Calculations on rhombohedral Bi₁₀Te₃ (R-3m) with r2SCAN+rVV10 yield a compression modulus of 34 GPa.
With r2SCAN, we obtain for hexagonal AuIn₆Ge₂ (P-62m) a compression modulus of 56 GPa.
With r2SCAN, we obtain for monoclinic Rh₃Pt₄Zn₂ (C2/m) a compression modulus of 230 GPa.
With r2SCAN, we obtain for Sr5NbN4F2 (Amm2) a compression modulus of 67 GPa.
With r2SCAN, we obtain for BaPtSn (P213) a compression modulus of 57 GPa.
With r2SCAN, we obtain for La4Al5Br2 (Cmmm) a compression modulus of 50 GPa.
Calculations on hexagonal ScNi₅ (P6/mmm) with r2SCAN yield a compression modulus of 177 GPa.
With r2SCAN+rVV10, we obtain for monoclinic C₁₀H₁₁MnO₃ (P2₁/m) a compression modulus of 12 GPa.
Calculations on monoclinic C₁₆H₁₆Cl₂O₂Sn (Cc) with r2SCAN+rVV10 yield a compression modulus of 12 GPa.
Calculations on NdRuSi2 (P21/m) with r2SCAN yield a compression modulus of 133 GPa.
Calculations on cubic Cs₂SeCl₆ (cesium hexachloroselenate) (Fm-3m) with r2SCAN+rVV10 yield a compression modulus of 16 GPa.
With r2SCAN, we obtain for Sc5RhZn4 (P4/mmm) a compression modulus of 91 GPa.
With r2SCAN, we obtain for orthorhombic Mo₂CoIr₅ (Amm2) a compression modulus of 333 GPa.
Calculations on tetragonal Sc₄Pt₅Cu (P4/mmm) with r2SCAN yield a compression modulus of 160 GPa.
Calculations on orthorhombic YFe₂In (Pmma) with r2SCAN yield a compression modulus of 84 GPa.
Calculations on cubic Sc₂Ir (Fd-3m) with r2SCAN yield a compression modulus of 123 GPa.
Calculations on orthorhombic Ca₂NiIrZn (Imm2) with r2SCAN yield a compression modulus of 80 GPa.
With r2SCAN, we obtain for Ni6SnTe2 (I4mm) a compression modulus of 120 GPa.
With r2SCAN, we obtain for orthorhombic BaFeN₂ (Cmce) a compression modulus of 88 GPa.
Calculations on Ba2BiInSe5 (Cmc21) with r2SCAN+rVV10 yield a compression modulus of 41 GPa.
Calculations on tetragonal YMg₂Sn (P4/mmm) with r2SCAN yield a compression modulus of 56 GPa.
With r2SCAN, we obtain for orthorhombic MnPd₂ (Pnma) a compression modulus of 154 GPa.
Calculations on monoclinic CuPSe₄ (C2/c) with r2SCAN+rVV10 yield a compression modulus of 17 GPa.
Calculations on cubic HfGa₇ (Fm-3m) with r2SCAN yield a compression modulus of 82 GPa.